GdNiMg4Ge2 [R-3m] / GGA-PBEsol / E_f: -0.24 eV atom⁻¹
Sc₄Pt₂PdNi [R3̄m] / GGA-PBEsol / E_f: -0.97 eV atom⁻¹
Ir₄Hg₃Si [I4/mmm] / optB88-vdW / E_f: 0.43 eV atom⁻¹
InFeRh₄Al₂ [P4/mmm] / optB88-vdW (remark: not the ground state; doubtful: it includes the strain energy of another functional's geometry) / E_f: -0.58 eV atom⁻¹
RuGe₄ [P3₁21] / SevenNet-0 (machine-learned potential) / E_f: -0.16 eV atom⁻¹
Sr₄CuAuAs₂ [P4/mmm] / GGA-PBEsol / E_f: -0.76 eV atom⁻¹
WTaMoCo₅ [Cm] / vdW-DF-C09 (remark: doubtful: it includes the strain energy of another functional's geometry) / E_f: -0.08 eV atom⁻¹
Sc2Hf3N4 [P-3m1] / GGA-PBEsol / E_f: -1.83 eV atom⁻¹
Sc₃O [R3̄c] / r2SCAN+rVV10 (remark: doubtful: it includes the strain energy of another functional's geometry) / E_f: -1.63 eV atom⁻¹
Ga₅Al₂As₅Sb₂ [R3m] / vdW-DF-cx (remark: doubtful: it includes the strain energy of another functional's geometry) / E_f: -0.27 eV atom⁻¹
ordered Hf₀.₂₅Zr₀.₂₅Ti₁.₅Ge [Amm2] / r²SCAN / E_f: -0.69 eV atom⁻¹
Nb₂S₉ [C2/c] / rev-vdW-DF2 / E_f: -0.73 eV atom⁻¹
Ti4C2AsSe [P-6m2] / GGA-PBEsol / E_f: -1.09 eV atom⁻¹
In₂Sb₅ [R3̄m] / RPA@r2SCAN (remark: doubtful: it includes the strain energy of another functional's geometry) / E_f: 0.15 eV atom⁻¹
TlRhSe₂ [R3̄m] / LDA (remark: doubtful: it includes the strain energy of another functional's geometry) / E_f: -0.35 eV atom⁻¹
ordered SnTaSe₃.₅Te₀.₅ [Pm] / LDA (remark: doubtful: it includes the strain energy of another functional's geometry) / E_f: -0.44 eV atom⁻¹
CrB₃ [R3̄m] / SCAN (remark: doubtful: it includes the strain energy of another functional's geometry) / E_f: -0.26 eV atom⁻¹
KIrSe₂ [R3̄m] / r²SCAN / E_f: -0.77 eV atom⁻¹
Ni₂PdSn₂ [P3m1] / OFR2 / E_f: -0.31 eV atom⁻¹
MnIr₂In₄ [R3̄m] / MACE-MPA-0 (machine-learned potential) (remark: not the ground state) / E_f: -0.10 eV atom⁻¹
Zr₈In₄GaSn₃ [I4/mmm] / vdW-DF2 (remark: doubtful: it includes the strain energy of another functional's geometry) / E_f: -0.08 eV atom⁻¹
MgIn2SnO6 [P-6m2] / r²SCAN / E_f: -1.92 eV atom⁻¹
InGa₅P₂Sb₄ [P3m1] / r²SCAN / E_f: -0.21 eV atom⁻¹
IrPd₂NiSi₄ [Pm] / LAK (remark: doubtful: it includes the strain energy of another functional's geometry) / E_f: -0.39 eV atom⁻¹
NiCu₄Al₅ [P3m1] / r²SCAN / E_f: -0.12 eV atom⁻¹
PdPtCu₄Zn₆ [I4/mmm] / PET-OMat-S (machine-learned potential) / E_f: -0.24 eV atom⁻¹
SrRhCoSnSi [Imm2] / SevenNet-0 (machine-learned potential) / E_f: -0.60 eV atom⁻¹
SnFeH [Pmma] / HSE (remark: doubtful: it includes the strain energy of another functional's geometry) / E_f: 0.50 eV atom⁻¹
NiRu₄ [I4/mmm] / GGA-PBEsol / E_f: 0.13 eV atom⁻¹
ordered IrSbSe₀.₂₅S₀.₇₅ [R3] / SevenNet-0 (machine-learned potential) / E_f: -0.46 eV atom⁻¹
ordered FrNiBr₁.₅Cl₁.₅ [R3̄m] / r²SCAN / E_f: -1.31 eV atom⁻¹
MgHg2ZnO4 [Pmm2] / HSE06+D3(BJ) (remark: doubtful: it includes the strain energy of another functional's geometry) / E_f: -1.01 eV atom⁻¹